| Compound | Space group | Case | Theory | Remark | Result |
|---|---|---|---|---|---|
| gaseous RuO3 | - | name: ruthenium trioxide | ωB97X-D3(BJ) | - | harmonic wave number ν̃ of vibration 1 of 6 in order of increasing energy 136 1/cm; harmonic wave number ν̃ of vibration 2 of 6 in order of increasing energy 327 1/cm; harmonic wave number ν̃ of vibration 3 of 6 in order of increasing energy 329 1/cm; harmonic wave number ν̃ of vibration 4 of 6 in order of increasing energy 1026 1/cm; harmonic wave number ν̃ of vibration 5 of 6 in order of increasing energy 1026 1/cm; harmonic wave number ν̃ of vibration 6 of 6 in order of increasing energy 1057 1/cm |
| hydroxylated α-Al2O3(0001) slab bearing 15.3 bridging OH per square nanometer of surface | - | band of the bend of OH bonded to two Al (the 3rd highest in wavenumber of 4 such; 2 modes per cell) at the reacting site before the step O-H* + SiMe3Cl → O-SiMe3* + HCl, 1.4 nm² cell | rev-vdW-DF2 | such values missed their lab check in r2SCAN+rVV10; less sure, as it couples to atoms that were held | harmonic band position averaged over modes with intensities as weights 791 1/cm |
| GaInO4Zn | P2/m, monoclinic | pair made of Si substituting for Ga and N substituting for O (SiGa–NO), Ga and Zn ordered in rows, charge +2, C1 symmetry, local vibrational mode: the 3rd highest of 3 | RPBE at r²SCAN's lattice | its lab check passed, but had no case like this | vibrational frequency in the harmonic approximation 806 1/cm |
| gaseous WFCl⁺ | - | quartet, cation of: chlorofluorotungsten | ωB97X-D3(BJ) | - | harmonic wave number ν̃ of vibration 1 of 3 in order of increasing energy 102 1/cm; harmonic wave number ν̃ of vibration 2 of 3 in order of increasing energy 493 1/cm; harmonic wave number ν̃ of vibration 3 of 3 in order of increasing energy 774 1/cm |
| clean Si0.5Ge0.5(001)-2×1 | - | band of the rock of GeH3 bonded to Si (mixed with the motion of the slab's own bonds; 2 modes per cell) at the reacting site after the step GeH4(g) → GeH3* + H* (at the two atoms of one dimer (bare Si and bare Si)), 2.5 nm² cell | DFT-PBEsol | the product may have lower forms | harmonic band position averaged over modes with intensities as weights 447 1/cm |
| wurtzite GaN | - | interstitial F (F_i), charge -1, C3v symmetry, local vibrational mode: the 3rd highest of 4 found about its light atoms, 2-fold degenerate, in a phonon gap | HSE06 at r²SCAN's lattice | its lab check passed, but had no case like this; further local modes may be missing | vibrational frequency in the harmonic approximation 402 1/cm |
| 4H-SiC | P63mc | O on C's site next to O on C's site, 4H polytype, charge 0, C1 symmetry, local vibrational mode: the highest of 2, mainly a stretch of Si-O | DFT-r2SCAN | may lie within the host's longitudinal optical band | vibrational frequency in the harmonic approximation 1001 1/cm; ω_harm (¹⁸O substituted for ¹⁶O at both defect O atoms) 987 1/cm; harmonic wavenumber (¹³C in place of ¹²C at a nearby C) 981 cm-1 |
| beta-N4Si3 | - | pair made of C substituting for Si and Al substituting for Si (CSi–AlSi), charge -1, Cs symmetry, local vibrational mode: the highest of 2, in a phonon gap | RPBE at r²SCAN's lattice | its lab check passed, but had no case like this | vibrational frequency in the harmonic approximation 816 1/cm |
| gaseous Ti(O)H⁻ | - | triplet, anion of: hydridooxotitanium | ωB97X-D3(BJ) | - | harmonic wave number ν̃ of vibration 1 of 3 in order of increasing energy 444 1/cm; harmonic wave number ν̃ of vibration 2 of 3 in order of increasing energy 974 1/cm; harmonic wave number ν̃ of vibration 3 of 3 in order of increasing energy 1327 1/cm |
| diamond cubic Si | Fd-3m | B on Si's site next to Pt on Si's site, charge -1, Cs symmetry, local vibrational mode: the highest of 3, mainly a stretch of Si-B | HSE06 at r²SCAN's lattice | - | harmonic vibrational frequency (64-site supercell, single k-point) 730 1/cm |
| pristine Mo(110) | - | band of the in-plane vibration of H bonded to three Mo (mixed with the up-and-down vibration of H bonded to three Mo; the lower in wavenumber of 2 such; one mode per cell) at the reacting site before the step Cl* + H* → HCl (earlier: HCl dissociates at a bond to H), 1.1 nm² cell | rev-vdW-DF2 | such values missed their lab check in r2SCAN+rVV10 | vibrational frequency in the harmonic approximation 790 1/cm |
| amorphous SiO2 with 4.1 OH per nm² | - | band of the antisymmetric N-C stretch of CH3 bonded to N (mixed with the rock of CH3 bonded to N; one mode per cell) at the reacting site after the step O-H* + SiMe3(NMe2) → O-SiMe2(NMe2)* + CH4, 1.5 nm² cell | r²SCAN+rVV10 | such values missed their lab check in r2SCAN+rVV10; one small patch, and a learned potential made the glass; noisy force constants; the product may have lower forms | vibrational frequency in the harmonic approximation 1068 1/cm |
| otherwise H-terminated Ge(001)-2×1 | - | gain peak (mostly the Ge-H stretch of GeH bonded to two Ge) in the infrared difference spectrum (after less before, reacting groups only, field normal to the surface, 20 cm-1 line width) of the step GeH3* → GeH* + H2(g) (at the two atoms of one dimer (Ge-GeH3 and Ge-H)), 2.6 nm² cell | r²SCAN+rVV10 | the product may have lower forms | vibrational frequency in the harmonic approximation 1812 1/cm |
| monoclinic HfO2 | P21/c | Al on Hf's site next to interstitial H, charge -2, C1 symmetry, local vibrational mode: the 3rd highest of 3 | PBEsol at r²SCAN's lattice | - | vibrational frequency in the harmonic approximation 970 1/cm |
| gaseous PdOF⁻ | - | triplet, anion of: fluorooxopalladium | ωB97X-D3(BJ) | - | harmonic wave number ν̃ of vibration 1 of 4 in order of increasing energy 149 1/cm; harmonic wave number ν̃ of vibration 2 of 4 in order of increasing energy 151 1/cm; harmonic wave number ν̃ of vibration 3 of 4 in order of increasing energy 474 1/cm; harmonic wave number ν̃ of vibration 4 of 4 in order of increasing energy 791 1/cm |
| sinoite (N2OSi2) | - | pair made of interstitial H and the O vacancy (H_i–V_O), charge -1, C1 symmetry, local vibrational mode: the highest of 2, mainly a stretch of Si-H | HSE06 at r²SCAN's lattice | - | vibrational frequency in the harmonic approximation 1875 1/cm |
| gaseous Te(SH)⁻ | - | singlet, anion of: (sulfanyl)tellurium | ωB97X-D3(BJ) | - | harmonic wave number ν̃ of vibration 1 of 3 in order of increasing energy 344 1/cm; harmonic wave number ν̃ of vibration 2 of 3 in order of increasing energy 728 1/cm; harmonic wave number ν̃ of vibration 3 of 3 in order of increasing energy 2732 1/cm |
| monoclinic O2Zr | P2_1/c, monoclinic | interstitial N (N_i), charge +2, C1 symmetry, local vibrational mode: the highest of 2 | RPBE at r²SCAN's lattice | its lab check passed, but had no case like this | vibrational frequency in the harmonic approximation 1066 1/cm |
| hydroxylated wurtzite ZnO(0001) slab carrying 5.6 bridging OH groups per square nanometer | - | band of the umbrella of CH3 bonded to Si (3 modes per cell) at the reacting site after the step O-H* + SiMe3(NMe2) → O-SiMe3* + HNMe2, 1.1 nm² cell | DFT-PBEsol | such values missed their lab check in r2SCAN+rVV10; the slab has an unscreened polarization field; the product may have lower forms | harmonic band position averaged over modes with intensities as weights 1191 1/cm |
| pristine Ru(0001) | - | loss peak (mostly the C-H stretch of CH3 bonded to N; the 3rd highest in wavenumber of 3 such) in the infrared difference spectrum (after less before, reacting groups only, field normal to the surface, 20 cm-1 line width) of the step NMe2* + H* → HNMe2 (earlier: HNMe2 dissociates at a bond to H), 1.0 nm² cell | r²SCAN+rVV10 | such values missed their lab check in r2SCAN+rVV10; the product may have lower forms | vibrational frequency in the harmonic approximation 2787 1/cm |
| clean Si0.25Ge0.75(001)-2×1 | - | band of the Si-H stretch of SiH3 bonded to Si (one mode per cell) at the reacting site after the step SiH4(g) → SiH3* + H* (at the two atoms of one dimer (bare Si and bare Si)), 2.5 nm² cell | DFT-PBEsol | the product may have lower forms | vibrational frequency in the harmonic approximation 2142 1/cm |
| rutile O2Sn | - | native O interstitial (O_i), charge +1, C1 but nearly C2 symmetry, local vibrational mode: the highest of 2, mainly a stretch of O-O | DFT-r2SCAN | its lab check passed, but had no case like this | vibrational frequency in the harmonic approximation 1145 1/cm; ω_harm (¹⁶O→¹⁸O at defect O) 1113 1/cm; harmonic vibrational frequency with one ¹⁶O atom 1.33 Å from the defect's O replaced by ¹⁸O 1113 1/cm |
| gaseous IrF2Cl⁺ | - | quartet, cation of: chlorodifluoroiridium | ωB97X-D3(BJ) | a ground state's spin is unsure | harmonic wave number ν̃ of vibration 1 of 6 in order of increasing energy 150 1/cm; harmonic wave number ν̃ of vibration 2 of 6 in order of increasing energy 185 1/cm; harmonic wave number ν̃ of vibration 3 of 6 in order of increasing energy 201 1/cm; harmonic wave number ν̃ of vibration 4 of 6 in order of increasing energy 493 1/cm; harmonic wave number ν̃ of vibration 5 of 6 in order of increasing energy 762 1/cm; harmonic wave number ν̃ of vibration 6 of 6 in order of increasing energy 774 1/cm |
| W(110), with half a layer of O in threefold hollows (2×1) | - | band of the antisymmetric W-O stretch of O bonded to three W (the higher in wavenumber of 2 such; 8 modes per cell), 1.1 nm² cell | r²SCAN+rVV10 | such values missed their lab check in r2SCAN+rVV10 | harmonic band position averaged over modes with intensities as weights 439 1/cm |